Computed values

When t-HfO2:Be (P42/nmc) with 3.12% Be on the cation sublattice and 1.56% charge-compensating V_O on the O sublattice (ε_xx = ε_yy = 0% referred to the polar phase's (111) plane, this phase's own lowest-energy orientation, one SQS realization, Hf31BeO63) is calculated with r2SCAN+rVV10 (remark: the tetragonal cell is distorted, and is tetragonal only on average), the mean Born effective charge of Be is 2.02 e, the mean Born effective charge of Hf is 5.19 e and the mean Born effective charge of O is -2.59 e.
When t-ZrO2:Be (P42/nmc) with 3.12% Be on the cation sublattice and 1.56% charge-compensating V_O on the O sublattice (no applied stress, one SQS realization with cell contents Zr31BeO63) is calculated with r2SCAN+rVV10 (remark: the cell is held, and may deform if free), the mean Born effective charge of Be is 2.03 e, the mean Born effective charge of Zr is 5.40 e and the mean Born effective charge of O is -2.69 e.
We ran r2SCAN+rVV10 on O-deficient, Be-doped monoclinic HfO2 (P21/c), 9.38% of cation sites holding Be and 4.69% of O sites empty for charge neutrality (no applied stress, one SQS realization with cell contents Hf29Be3O61) and found that its mean Born effective charge of Be is 2.01 e, its mean Born effective charge of Hf is 5.03 e and its mean Born effective charge of O is -2.49 e.
We ran r2SCAN+rVV10 on monoclinic (P21/c) ZrO2 with Be on 3.12% of the cation sites and compensating vacancies on 1.56% of the O sites (clamped to the polar phase's (001) plane at +2% biaxial strain, in its own lowest orientation, one quasi-random Zr31BeO63 cell) and found that its mean Born effective charge of Be is 2.01 e, its mean Born effective charge of Zr is 5.27 e and its mean Born effective charge of O is -2.62 e.
When t-HfO2:Be (P42/nmc) with 3.12% Be on the cation sublattice and 1.56% charge-compensating V_O on the O sublattice (no applied stress, one SQS realization with cell contents Hf31BeO63) is calculated with r2SCAN+rVV10 (remark: the tetragonal cell is distorted, and is tetragonal only on average; the cell is held, and may deform if free), the mean Born effective charge of Be is 2.03 e, the mean Born effective charge of Hf is 5.20 e and the mean Born effective charge of O is -2.59 e.